First-principles data

rVV10 predicts that Pb2SnFeO6 in R3 (remark: doubtful) has a ΔH_f of -1.43 eV atom⁻¹.